DFT results

crystal  symmetry  theory  result
CaHgSn2P4  I-4  HSE  calculated minimum direct band gap 1.08 eV
Sc6MoO12  R-3  HSE  calculated minimum direct band gap 4.06 eV; calculated band-gap energy (incl. SOC) 3.95 eV; density ρ 4.33 g/cc; formation energy with respect to competing phases 38 meV/atom